Simulation summary

diamond cubic Si in No. 227, pair made of a substitutional Pt impurity and a substitutional Te impurity, charge +1, spin 1/2, about Cs symmetry | DFT-HSE06 | total net spin on platinum atoms: 0.23 electrons | total net spin on silicon atoms: 0.76 electrons | total net spin on tellurium atoms: 0.01 electrons